First-principles data

rev-vdW-DF2 gives CF3CO adsorbed on Ir(100) a shortest O–Ir bond length between adsorbate and surface of 2.14 Å, a shortest C–Ir bond length between adsorbate and surface of 2.08 Å, an O–C bond length in the adsorbate of 1.41 Å, an adsorbate C–C bond length of 1.53 Å and a C–F bond length in the adsorbate of 1.35 Å.